Computed values

| Formula | Symmetry | System | Method | Remark | Result |
|---|---|---|---|---|---|
| Ir | Fm-3m | substitutional Cr on the Ir site at the 1/2⟨110⟩ 60° dislocation, Burgers vector 1/2⟨110⟩, line along ⟨110⟩, glide plane (111), one defect per 8.1 Å of line | PBEsol | - | distance of its best site from the core's centre 3.2 Å; excess Voronoi volume of its best site in the clean core -2.8 % |
| InP | F-43m | In vacancy at the P core of the Lomer edge dislocation, Burgers vector 1/2⟨110⟩, line along ⟨110⟩, glide plane (001), core structure: 5/7 ring, one defect per 16.7 Å of line | r2SCAN | the crystal between the cell's cores is strongly sheared; a neighbour fills the vacancy at the core or in the bulk | distance of its best site from the core's centre (charge +1) 3.4 Å |
| Nb | Im-3m | substitutional Mn on the Nb site at the 1/2⟨111⟩ edge dislocation, Burgers vector 1/2⟨111⟩, line along ⟨112⟩, glide plane (110), one defect per 8.0 Å of line | PBEsol | - | distance of its best site from the core's centre 0.9 Å |